DFT results

BaLaO5Ti2 (P4/mmm, No. 123), neutral native La interstitial (La_i), 36-atom cell, from the pure elements by hybrid DFT (HSE06) (remark: doubtful: it includes the strain energy of another functional's geometry) -> defect formation energy 7.98 eV
AgAlCd2Se4 (I-42m, No. 121), neutral missing Al atom (VAl), 32-atom cell, from the pure elements by DFT (PBEsol) -> defect formation energy 4.47 eV
AuRh3Y4 (P4/mmm, No. 123), neutral missing Au atom (VAu), 32-atom cell, from the pure elements by PET-OMAD-S (machine-learned potential) -> defect formation energy 1.82 eV
Al3Ca3Sn2Zn (P31m, No. 157), neutral native Zn interstitial (Zn_i), 27-atom cell, from the pure elements by r2SCAN-L (remark: doubtful: it includes the strain energy of another functional's geometry) -> defect formation energy 1.57 eV
Hf2Te3 (R-3), neutral Hf vacancy (7-fold site), 30-atom cell, Te-rich by PET-MAD-S 1.6 (machine-learned potential) -> defect formation energy -1.14 eV
Ge2La6STe3 (P-1, No. 2), neutral missing La atom (VLa) (next to 1 Ge, 2 S and 3 Te), 36-atom cell, from the pure elements by hybrid DFT (HSE06) (remark: doubtful: it includes the strain energy of another functional's geometry) -> defect formation energy 2.92 eV
Ca2MgPt4Al3 (P-4m2), neutral Ca vacancy, 40-atom cell, from the pure elements by DFT (PBEsol) -> defect formation energy 3.23 eV
CdSSe4Zn4 (I-4m2, No. 119), neutral native S interstitial (S_i), 30-atom cell, from the pure elements by PET-OMat-S (machine-learned potential) -> defect formation energy 1.45 eV
Pt5Pd3 (R-3m), neutral Pt vacancy (site 1 of 3), 32-atom cell, Pd-rich by hybrid DFT (HSE06) (remark: doubtful: it includes the strain energy of another functional's geometry) -> defect formation energy 1.20 eV
FeLa2O6Zn (R-3, No. 148), neutral missing O atom (VO), 40-atom cell, from the pure elements by WC (remark: doubtful: it includes the strain energy of another functional's geometry) -> defect formation energy 3.17 eV
HfTi2SiO8 (Cmm2), neutral O vacancy (next to 1 Hf and 2 Ti), 48-atom cell, from the pure elements by MACE-MPA-0 (machine-learned potential) -> defect formation energy 4.54 eV
AlMo2N (P6_3/mmc, No. 194), neutral missing N atom (VN), 32-atom cell, from the pure elements by MACE-MPA-0 (machine-learned potential) -> defect formation energy 0.07 eV
S5SeZn6 (P31m, No. 157), neutral Se-on-S antisite defect (SeS) (site 1 of 2), 36-atom cell, from the pure elements by PBEsol+D3 (remark: doubtful: it includes the strain energy of another functional's geometry) -> defect formation energy 0.54 eV
BaGe2Mg4Si (P4/mmm, No. 123), neutral missing Ge atom (VGe), 32-atom cell, from the pure elements by r2SCAN+SOC -> defect formation energy 2.04 eV
Ga2NTa4 (Pbam, No. 55), neutral missing Ga atom (VGa), 28-atom cell, from the pure elements by PET-OMat-S (machine-learned potential) -> defect formation energy 2.95 eV
BaF5Ti (C2/c, No. 15), neutral interstitial H (H_i), 42-atom cell, from the pure elements by SCAN+rVV10 (remark: doubtful: it includes the strain energy of another functional's geometry) -> defect formation energy 0.99 eV